Calculated properties

Crystal & Space group & System & Theory & Result & experimental value \\
\hline
K2HgPdF6 & R-3 & - & DFT-r2SCAN & density 5.07 g/cm³; cohesive energy 3.28 eV/atom & - \\
Pr3Mg5Te8 & P3m1 & - & DFT-r2SCAN & density 4.83 g/cm³; energy above competing phases 49 meV/atom; states at Fermi level 0.31 per eV per atom & - \\
CsLaF$_{4}$ & P4/mmm & - & r2SCAN+rVV10 & formation energy -4.00 eV per atom & - \\
vacancy-ordered double perovskite Cs$_{2}$MoCl$_{6}$ & - & - & r2SCAN+U & density 3.40 g/cm³; energy above competing phases -58 meV/atom & - \\
Rb2AgBr3 & Pnma & - & HSEsol & formation energy -1.44 eV per atom & - \\
Na$_{2}$Ba$_{2}$Te$_{3}$ & R-3m & - & DFT-PBE & computed least direct gap 2.50 eV & - \\
Zr$_{5}$Si$_{3}$B & P6$_{3}$/mcm & - & DFT-r2SCAN & density 5.80 g/cm³; energy above competing phases 79 meV/atom; cohesive energy 6.28 eV/atom; states at Fermi level 0.61 per eV per atom & - \\
Zr3PdPt2Sn3 & Imm2 & - & DFT-PBE & net magnetic moment 0.00 μB per atom & - \\
Sc(SO$_{4}$)Br & C2/c & - & G₀W₀@r2SCAN, before the exciton & computed band gap by G0W0, before the exciton 6.72 eV & - \\
NpRh$_{2}$Sn & Fm-3m & compare: elements & RPBE & band gap in RPBE 0.00 eV & band gap 0 eV (a metal, no gap) \\
MoKrI$_{3}$ & P6$_{3}$/mmc & - & HSE06+D3 & volume 36.7 Å³ per atom & - \\
TcAl$_{12}$ & Im-3 & - & DFT-r2SCAN & volume 16.1 Å³ per atom & - \\
HgPt$_{2}$O$_{4}$ & I4$_{1}$/a & ISPIN = 1 & r2SCAN+D4 & density 12.41 g/cm³; states at Fermi level 0.395 per eV per atom & - \\
Ti$_{2}$Ni$_{2}$In & P4/mbm & - & DFT-r2SCAN & net magnetic moment 0.00 μB per atom & - \\
K$_{2}$TiTeS$_{2}$ & Cmcm & - & HSEsol & net magnetic moment 0.00 μB per atom & - \\
KMnBi & P4/nmm & double counting: following, kelvin: 600 & PBEsol+DMFT at 600 K, paramagnetic & paramagnet's gap by DMFT 0.0 eV; paramagnet's largest lasting local moment along one axis by DMFT 4.8 μB; largest instantaneous local moment along one axis by DMFT 4.78 μB & - \\